InGaSeTe (space group P3m1); PBE+D3(BJ); minimum optical phonon frequency ω_min at the Γ point (imaginary modes negative) 19.80 cm-1
ZnCd₃Te₃Se (space group R3m); PBEsol; average electron effective mass 0.06 m0
thiospinel LiTi₂S₄; PBE; unit cell dimension a 10.16 Å; density ρ 2.923 g cm⁻³; mean nearest-neighbour distance 2.377 Å; Li–neighbour distance averaged over the 4 closest atoms 2.344 Å
Ni2InSn (space group Fm-3m), (110) surface, 4.5 Å film; PBE; mean nearest-neighbour distance 2.684 Å; vertical distance between the film's topmost and bottommost nuclei 2.742 Å; smallest interatomic separation 2.668 Å
marcasite iron disulfide(010) (space group Pnnm), film thickness 8.1 Å; HSE06 (remark: doubtful); calculated lowest direct bandgap 1.716 eV
NaCl-type tin selenide(001), film thickness 12.0 Å; WC (remark: doubtful: it includes the strain energy of another functional's geometry); surface energy γ 0.22 J m⁻²
Fe₅PtNi₄(110) (space group Pmmm), film thickness 6.3 Å; r2SCAN (remark: doubtful: it includes the strain energy of another functional's geometry); surface energy γ 2.19 J m⁻²
H2CdO2 (space group P-3m1), neutral O interstitial, under -1.6% of biaxial strain in the (0001) plane (on the ordered crystal's own axes), 45-atom cell, from the pure elements; PBE+D3(BJ); formation energy 1.07 eV
bcc indium; PBE; density of states within about 0.2 eV of the Fermi energy 0.472 states/eV per atom; average electron speed at the Fermi level 14.64 10⁵ m/s
iridium ditelluride(101̄0) (space group P3̄m1), film thickness 3.4 Å; PET-MAD-S 1.6 (machine-learned potential); surface energy γ 0.70 J m⁻²
CoPtSi₂ (space group Pmn2₁), Ga(Pt) center, 1 out of 8; r2SCAN; density of states within about 0.4 eV of the Fermi energy 0.260 states/eV per atom
LiBa₃Ru₂O₉ (space group P6₃/mmc), Mo(Ru) center, 1 out of 4; r2SCAN (remark: not the ground state); net μ_spin per cell 8 μ_B; largest single-site spin moment (m_max) 1.347 μ_B
Ta₄NbWC₂N₄ (space group Imm2); PET-OMAD-S (machine-learned potential); ΔEf -0.91 eV per atom
iron diboride(100) (space group Pnma), film thickness 4.8 Å; vdW-DF-cx; IP 5.49 eV
PtNiGe₂(010) (space group Pmc2₁), film thickness 6.0 Å; PBE; density of states within about 0.2 eV of the Fermi energy 0.619 states/eV per atom
TaMo4 (space group R-3m), (0001) surface, 13.7 Å film; PBEsol; surface energy γ 3.25 J m⁻²